The reaction [C5H14NSi]* + HfCpCl3 → Cl* + [C5H14NSi]Hf(C5H5)Cl2* (HfCpCl3 = trichloro(cyclopentadienyl)hafnium) at a full inhibitor layer of (dimethylamino)trimethylsilane (bound by SiMe3(NMe2) → SiC5H14N* + ½ H2; 1.9 per nm²) on bare ruthenium(0001) (1.57 nm² of surface per supercell) was studied in r²SCAN+rVV10 (remark: not checked against measurements), where its reaction energy (from the separated reactants to the adsorbed products) equals -0.09 eV. the gas-phase reaction Al(N(CH3)2)3 → Al(CH3NCH2)(N(CH3)2)2 + H was studied in RPBE//PBE0-D3(BJ) (remark: not checked against measurements), where its reaction enthalpy at 298 K equals 346.9 kJ/mol. Within r²SCAN, silicon-doped HfO2 in the polar Pca2_1 phase, Si on 6.25% of cation sites (Hf30Si2O64 SQS (one configuration), (111) film strained biaxially by -1%, collective polarization reversal, anions crossing the cation planes, Pbcm-mediated) (remark: the same calculation in r2SCAN+rVV10 missed its lab check; real films switch at far lower fields) is found to have an intrinsic coercive field from the path's steepest slope (forward) of 21.1 MV/cm and an intrinsic coercive field from the path's steepest slope (backward) of 19.3 MV/cm. The reaction O-H* + RuO4 → O-RuO3(OH)* at a full inhibitor layer of acetic acid (bound by AcOH + OH* → C2H3O2* + H2O; 3.4 per nm²) on amorphous SiO2 film surface with an areal OH density of 4.1/nm² (1.45 nm² surface unit cell, gas-phase pressure of 10 Pa) was studied in transition-state theory on HSE06-D3(BJ)//r²SCAN+rVV10 (remark: not checked against measurements; its electronic state is in doubt; one patch of a glass that a learned potential made; the product can fall back, so it assumes a further step that takes 1 s; the slab has a lower form; with estimated vibrations), where its log10 of the net rate per site in s⁻¹, ignoring competing reactions (150 °C) equals -29.7, its log10 of the net rate per site in s⁻¹, ignoring competing reactions (250 °C) equals -26.4 and its log10 of the net rate per site in s⁻¹, ignoring competing reactions (350 °C) equals -24.1. LaRhGe3 (I4mm) (r2SCAN structure) was studied in HSE06 + Boltzmann transport with a constant mean free path (remark: the same calculation in r2SCAN missed its lab check), where its apparent carrier density from the size of the mean Hall coefficient at 295 K equals 4.80 ×10²² cm⁻³ and its Hall mobility at 295 K per nm of mean free path equals 0.655 cm²/(V s). Within HSE06 on r²SCAN geometries, an O atom (bonded to 1 Ga and 3 Zn; 3.15 Å from the defect) at an O vacancy holding one H (charge +1; as H on metal; the missing O was bonded to 2 Ga and 2 Zn; nearest metals Ga at 1.7 Å, Zn at 2.5 Å, Zn at 2.7 Å, Zn at 3.4 Å and Ga at 3.6 Å) in amorphous Ga-Zn mixed oxide with a molar Ga-to-Zn ratio of 1:2 (remark: such values missed their lab check; a learned potential made the glass; includes a lasting rearrangement of the glass) is found to have a quadrupole coupling C_Q of ¹⁷O of 2.53 MHz. Hf(NO3)4 adsorbed on a full inhibitor layer of acetic acid (bound by AcOH + NH2* → C2H3O2* + NH3; 4.3 per nm²), less one molecule per cell, on amorphous Si3N4 with 4.3 NH2 and 4.3 NH per nm² (1.16 nm² cell) was studied in transition-state theory on rev-vdW-DF2//r²SCAN+rVV10 (remark: not checked against measurements; one patch of a glass that a learned potential made; the slab has a lower form; with estimated vibrations), where its Arrhenius activation energy of molecular desorption (250 °C) equals 1.04 eV, its log10 of the rate constant of molecular desorption in s⁻¹ (150 °C) equals 8.0, its log10 of the rate constant of molecular desorption in s⁻¹ (250 °C) equals 10.4 and its log10 of the rate constant of molecular desorption in s⁻¹ (350 °C) equals 12.0. gaseous CH3C(O)CHC(CH3)NH was studied in ωB97M-V//ωB97X-D3(BJ) (remark: not checked against measurements), where its adiabatic electron affinity equals 2.34 eV. the reaction NH* → H* + N* on Ir(111) precovered with 7.8 NH per nm² (1.03 nm² cell) was studied in RPBE//rev-vdW-DF2 (remark: not checked against measurements), where its reaction energy (each species adsorbed separately) equals -0.02 eV. Within optB88-vdW//rev-vdW-DF2, SiBrCl3 adsorbed on the Si-terminated Mo3Si(110) surface (remark: the same calculation in rev-vdW-DF2 missed its lab check on binding energies; an adsorbed state has a lower form, perhaps behind a barrier) is found to have a harmonic free energy of adsorption at 10 Pa (200 °C) of 0.66 eV, a harmonic free energy of adsorption at 10 Pa (300 °C) of 0.91 eV and a harmonic free energy of adsorption at 10 Pa (400 °C) of 1.15 eV. The reaction P(SiH3)3(g) + Cl* → P(SiH3)2* + SiH3Cl(g) (exchange with a surface group; the two bonds swap partners) at a surface Ge atom on Ge(001) surface with a 2×1 surface unit cell and Cl termination (slab model with a 2.56 nm² lateral cell) was studied in r²SCAN+rVV10, where its length of the new P-Ge bond in the product equals 2.32 Å. the aqueous cleavage of the Si-N bond of Si(OH)3-NHCH3 (a cluster model of SiCN) by H3PO4 (3 further explicit waters, etchant at 1 mol/L, associative path) was studied in r²SCAN-D4/SMD//B3LYP-D4 (remark: this method missed its lab check), where its Gibbs energy of the reactant complex relative to the separated reactants (25 °C) equals -31.5 kJ/mol, its Gibbs energy of the first transition state relative to the separated reactants (Si-O forms, 25 °C) equals -16.1 kJ/mol, its Gibbs energy of the intermediate relative to the separated reactants (adduct, 25 °C) equals -45.2 kJ/mol, its Gibbs energy of the second transition state relative to the separated reactants (Si-N breaks and H transfer, 25 °C) equals -17.2 kJ/mol and its Gibbs energy of the product complex relative to the separated reactants (25 °C) equals -90.6 kJ/mol.